Calculated properties

- CdP2 (space group I4122), O on P's site, in the growth that favours it most: r2SCAN with HSE06 band edges formation energy with Fermi level in mid gap 1.93 eV
- monoclinic zirconia (space group P2₁/c, No. 14), Y–Cl defect pair (Y_Zr–Cl_O): HSE06 binding energy (positive if they attract) (Cl_O(+1) + Y_Zr(-1) → Cl_O–Y_Zr(0)) 0.48 eV, binding energy (positive if they attract) (Cl_O(0) + Y_Zr(-1) → Cl_O–Y_Zr(-1)) 0.40 eV
- La₃BeAlS₇ (space group P6₃, No. 173), Li dopant on a Be site (Li_Be), in the growth that favours it most: r2SCAN with HSE06 band edges formation energy with Fermi level in mid gap 0.54 eV
- Zr₃AlC₂ MAX phase, bismuth dissolved at low concentration: r²SCAN (remark: it replaces Al) heat of solution at saturation -0.92 eV, change of volume 2.7 Å³ per solute atom
- NiSnF₆ (space group R3̄, No. 148), (101̄4)-oriented surface, terminated by half a plane of F over half a plane of F and NiSnF₂, from the bulk band edges: r2SCAN+U electron affinity 5.47 eV
- Sr₂LaSbO₆ (space group P2₁/c, No. 14), (001)-oriented surface, terminated by O over 2 Sr, O, 2 O, LaSb, 2 O, O, 2 Sr, O and O, from the bulk band edges: HSE06 electron affinity -0.34 eV
- CdSb-type zinc monoantimonide, (010)-oriented surface, terminated by Zn over Sb, from the bulk band edges: r²SCAN electron affinity 4.07 eV
- Cu₂Te (copper(I) telluride) (space group C2/m, No. 12): r2SCAN+rVV10 calculated band gap 0.00 eV [expt.: Cu2Te (phase not stated): optical gap = 1.04 eV (approximate, optical)]